DFT results

We ran r²SCAN+rVV10 shifted to the HSE06 gap on monoclinic Al2Se2ICl (Cm, No. 8) and found that its E_onset (direct absorption, α = 1/μm) is 4.01 eV, its calculated absorption onset relative to the band gap is 1.18 eV, its E_onset (direct absorption, α = 10/μm) is 4.93 eV, its absorption coefficient at 589 nm from direct transitions is 0.00 per μm and its ideal solar cell efficiency for a 0.5 μm thick absorber with direct absorption only is 0.9 %.